DFT results

## BaMgPF (P4/nmm)
DFT-r2SCAN results
rms displacement along one axis at 298 K (Ba): 0.097 Å
rms displacement along one axis at 298 K (Mg): 0.092 Å
rms displacement along one axis at 298 K (P): 0.090 Å
rms displacement along one axis at 298 K (F): 0.111 Å

## KGe3TaO9 (P-6c2)
DFT-HSE06 results
electronic permittivity: 2.87
refractive index: 1.70
birefringence: 0.071
reflectance below the gap: 0.067
electronic polarisability: 19.8 Å³ per formula unit

## Al2CaGeO6 (C2/c)
DFT-r2SCAN results
remark: has imaginary modes
most imaginary phonon frequency: -24 cm-1
highest phonon frequency: 927 cm-1
highest longitudinal phonon frequency at gamma: 927 cm-1

## Lu2Ba2O5 (P4/mmm)
DFT-r2SCAN results
remark: has imaginary modes
most imaginary phonon frequency: -92 cm-1
highest phonon frequency: 767 cm-1
highest longitudinal phonon frequency at gamma: 767 cm-1

## K2CoO2 (P21/c)
r²SCAN+U results
remark: without LO-TO splitting
highest zone-center phonon: 698 cm⁻¹

## CsPrS2 (R-3m), at 300 K
r²SCAN+rVV10 results
lattice thermal conductivity within one 100 nm grain (a): 2.9 W/(m K)
lattice thermal conductivity within one 100 nm grain (b): 2.9 W/(m K)
lattice thermal conductivity within one 100 nm grain (c): 1.6 W/(m K)

## AgCe3SiS7 (P63), at T = 600 K
DFT-r2SCAN results
frequency below which heat is carried (50%): 42 cm-1
frequency below which heat is carried (90%): 94 cm-1

## GaCa3N3 (P63/m)
DFT-r2SCAN results
vibrational free energy (50 K): 57 meV/atom
vibrational free energy (100 K): 56 meV/atom
vibrational free energy (200 K): 46 meV/atom
vibrational free energy (298 K): 28 meV/atom
vibrational free energy (600 K): -64 meV/atom
vibrational free energy (1000 K): -243 meV/atom

## Ta2Ba3S8 (P2/m), electron carriers
HSE06+SOC results
highest power factor over relaxation time (300 K): 2.8 ×10¹⁰ W/(m K² s)
highest power factor over relaxation time (600 K): 6.7 ×10¹⁰ W/(m K² s)
highest power factor over relaxation time (900 K): 9.3 ×10¹⁰ W/(m K² s)

## Zn2Sr2O2TeSe (P3m1)
DFT-r2SCAN results
isochoric specific heat at 298 K: 0.333 J/(g K)

## YCrO3 (Pnma)
DFT-HSE06 results
electronic permittivity: 4.60
refractive index: 2.14
birefringence: 0.034
reflectance below the gap: 0.132
electronic polarisability: 7.13 Å³ per formula unit

## CoGeF6 (R-3), at 300 K
r²SCAN+U results
frequency below which heat is carried in 100 nm grains (50%): 72 cm-1
frequency below which heat is carried in 100 nm grains (90%): 194 cm-1

## Ba2ZnO3 (C2/c)
DFT-r2SCAN results
remark: without LO-TO splitting
highest zone-center phonon: 564 cm⁻¹

## antimony orthophosphate (SbPO4) (P21/m)
r²SCAN+rVV10 and r²SCAN results
strongest Raman line: 356 cm-1
strongest Raman line percent of area: 45
strongest Raman line efficiency: 420 ×10⁻⁹ per cm per sr
total Raman efficiency: 940 ×10⁻⁹ per cm per sr
mean electronic permittivity: 3.50

## PtPdTeO6 (P-31c), at T = 600 K
DFT-r2SCAN results
cubic forces at classical thermal displacements percent of harmonic: 18
four phonon percent of heat carrying phonons scattering: 7
tunnelling percent of conductivity: 4

## Au3Er (Pmmn)
DFT-r2SCAN results
phonon-limited resistivity at 300 K: 15 μΩ cm

## Ge5Si11 (P1)
DFT-r2SCAN results
remark: signs depend on the cell's orientation
Pockels coefficient (r33): 0.02 pm/V
Pockels coefficient (r53): 0.02 pm/V
Pockels coefficient (r31): 0.02 pm/V
Pockels coefficient (r61): 0.02 pm/V
Pockels coefficient (r12): 0.01 pm/V
Pockels coefficient (r22): -0.01 pm/V

## AlGaAg2O4 (P-3m1)
DFT-r2SCAN results
band gap's slope at 300 K (by thermal expansion): -0.06 meV/K
band gap's zero point shift (by thermal expansion): -27 meV
band gap's shift at 300 K (by thermal expansion): -36 meV

## Mn5Fe (Cmmm)
DFT-r2SCAN results
rms displacement at 298 K (Mn, a): 0.085 Å
rms displacement at 298 K (Mn, b): 0.081 Å
rms displacement at 298 K (Mn, c): 0.075 Å
rms displacement at 298 K (Fe, a): 0.079 Å
rms displacement at 298 K (Fe, b): 0.075 Å
rms displacement at 298 K (Fe, c): 0.073 Å

## InY2SbO7 (Imma)
DFT-r2SCAN results
highest mode slope: 5.1 cm-1/GPa
highest mode Gruneisen parameter: 1.13
least Gruneisen parameter of modes from 50 cm-1: 0.7
bulk modulus: 177 GPa

## MgLa6Ge2S14 (P3)
DFT-r2SCAN results
isochoric specific heat at 298 K: 0.362 J/(g K)

## RuLaSi2 (P21/m)
DFT-r2SCAN results
remark: without LO-TO splitting
highest zone-center phonon: 400 cm⁻¹

## Li4Sr3Ge2N6 (C2/m), holes
r²SCAN+SOC results
Seebeck coefficient at 900 K (doping 1e+18 per cm³): 745 μV/K
Seebeck coefficient at 900 K (doping 1e+19 per cm³): 547 μV/K
Seebeck coefficient at 900 K (doping 1e+20 per cm³): 350 μV/K
Seebeck coefficient at 900 K (doping 1e+21 per cm³): 166 μV/K

## CoBaTeO6 (C2)
r²SCAN+U and HSE06 results
largest shear thickness coupling k2: 1.6 %
largest clamped film e31f: 0.47 C/m²
largest harvesting figure: 2.1 GPa